Within r2SCAN, the ($\mathrm{C_{i}}$ + $\mathrm{Ga_{Si}}$) complex in Si (charge -1, Cs symmetry, local vibrational mode: the 3rd highest of 3, mostly of atoms other than the defect's C) (remark: less sure, as it changed much in a smaller cell) is found to have a harmonic wavenumber of 528 cm-1.